| formula | space group | case | functional | remark | adsorption energy per Cl atom relative to ½ Cl2 (negative = bound, no ZPE) [eV] |
|---|---|---|---|---|---|
| cubic Cu | Fm-3m, No. 225 | unsupported (110) film with a thickness of 1.14 nm, made, slab of 9 atomic layers, ordered Cl adlayer (5.5 atoms/nm²) on the top surface | DFT (r2SCAN) | not checked against measurements | -2.36 |